CH2N* → CH2* + N* on Ru(10-11) / r²SCAN+rVV10//rev-vdW-DF2 (remark: the same calculation in rev-vdW-DF2 missed its lab check) / activation energy from the adsorbed reactant 1.21 eV
a-Al2O3 slab with 7.2 surface OH per nm², reaction C3H9OSi* + H2 → C3H10OSi + H* at a full inhibitor layer of (dimethylamino)trimethylsilane (bound by SiMe3(NMe2) + H* → SiC3H9* + C2H7N; 2.7 per nm²), 1.11 nm² cell / rev-vdW-DF2//r²SCAN+rVV10 (remark: r2SCAN+rVV10 missed its lab check on layers' densities and losses; one patch of a glass that a learned potential made; the slab has a lower form) / ΔE‡ (from the adsorbed state) 2.00 eV / energy of the transition state with respect to the separated reactants 1.88 eV / reaction energy to the adsorbed products, relative to the separated reactants 1.54 eV / ΔE_rxn (separated reactants → separated products) 1.84 eV / energy required to desorb the gaseous product 0.30 eV
HF(ads) → F(ads) + H(ads) on Mo(110) with 10.7 F atoms per nm² preadsorbed, 1.12 nm² cell / harmonic transition-state theory on optB88-vdW//rev-vdW-DF2 (remark: the same calculation in rev-vdW-DF2 missed its lab check on clean surfaces' barriers; the layer has a lower arrangement that the search missed; the layer rearranges into a higher form than its reference, and a lower one may exist; any barrier to entering the layer is left out) / log10 of the reactive sticking coefficient at 300 °C, neglecting site blocking by the layer -1.4
isolated system of one neutral helium atom and one neutral bismuth atom, lowest electronic state found, spin-unrestricted / scalar-relativistic LDA (remark: unlike r2SCAN's) / 2M_S at R = 2 Å 1